| Crystal | Symmetry | Functional | Remark | Formation energy from the elements [eV/atom] |
|---|---|---|---|---|
| Zn₄SSe₂Te | I4̄, No. 82 | DFT-PBEsol | - | -0.6 |
| Ta₂NbMo₃ | P4/mmm, No. 123 | DFT-r2SCAN | - | -0.2 |
| Ca₆Mg₂N | Fm3̄m, No. 225 | DFT-PBEsol | - | -0.3 |
| ScTi₂PtN | I4/mcm, No. 140 | MS0 | - | -1.4 |
| Ta2TiC3 | Immm | DFT-PBEsol | - | -0.8 |
| InGa₂BSb₄ | R3m, No. 160 | DFT-r2SCAN | - | 0.1 |
| GaAl4P5 | I-4m2 | PET-OMAD-S+D3(BJ) (machine-learned potential) | - | -0.5 |
| Y₃Au₂Ga | P4/mmm, No. 123 | r²SCAN+SOC | - | -0.9 |
| BeZnS₂ | P4̄m2, No. 115 | optB88-vdW | - | -1.1 |
| RbBa₂SbO | P4/mmm, No. 123 | MS1 | - | -1.5 |
| Cu₂NiZrO₄ | P2/m, No. 10 | DFT-HSE06 | - | -1.9 |
| Na2SnH6 | Fm-3m | RPA@r²SCAN | - | 0.1 |
| Sc₂InYN₄ | P2/m, No. 10 | DFT (LDA) | doubtful: it includes the strain energy of another functional's geometry | -1.6 |
| Sc₄Ga₂N | I4/mmm, No. 139 | DFT-PBEsol | - | -1.0 |
| LiAgGa2Se4 | I-42m | r²SCAN+D3(BJ) | doubtful: it includes the strain energy of another functional's geometry | -0.8 |
| NaAgS | P6̄m2, No. 187 | MS0 | - | -0.6 |
| Zr₃IrRhNiAl₃ | P6̄, No. 174 | DFT-r2SCAN | - | -0.9 |
| AuCu₅Ga₂ | I4/mmm, No. 139 | PBEsol+D3(BJ) | - | -0.1 |
| Mg₄Zn₄Se₃S₅ | P1, No. 1 | PET-OMat-S+D3(BJ) (machine-learned potential) | - | -1.1 |
| Cd₂Mg₅Te₇ | R3m, No. 160 | DFT (LDA) | - | -0.7 |
| VCoGe | F4̄3m, No. 216 | RPA@r²SCAN | - | -0.4 |
| Ag₂ScGaSSe₃ | P1, No. 1 | DFT-HSE06 | - | -0.9 |
| MoPt₈ | I4/mmm, No. 139 | DFT-HSE06 | - | -0.2 |
| Ca₃PtO₄ | I4/mmm, No. 139 | DFT-HSE06 | - | -2.3 |
| CsKAgAs | Ama2, No. 40 | DFT-HSE06 | - | -0.4 |
| CdAl₄P₄S | R3m, No. 160 | DFT-HSE06 | - | -0.7 |
| Hf₃Al₂B₄ | R32, No. 155 | DFT-r2SCAN | - | -0.6 |
| Ir₅Pt | P4/mmm, No. 123 | DFT-HSE06 | doubtful: it includes the strain energy of another functional's geometry | 0.0 |
| La₃Zn₂ | Immm, No. 71 | PET-OMat-S (machine-learned potential) | - | -0.2 |
| MoReSi | P6̄2m, No. 189 | BLYP | doubtful: it includes the strain energy of another functional's geometry | 0.0 |
| Sr₂BiNbO₆ | R3̄, No. 148 | DFT (LDA) | doubtful: it includes the strain energy of another functional's geometry | -2.8 |
| TaMo₄ | R3̄m, No. 166 | DFT-r2SCAN | - | -0.1 |